Simulation summary

diamond cubic silicon (space group Fd-3m), In–vacancy pair (V_Si–In_Si), charge -2, spin 1/2, about C2h symmetry, nucleus: Si with 4 Si at 2.35 to 2.36 Å, 3.92 Å from the atom with the most spin, mean of 4 alike
functional: DD-PBE0 on HSE06 geometries
integrated spin magnetization in the atom's Voronoi volume: 0.014 electrons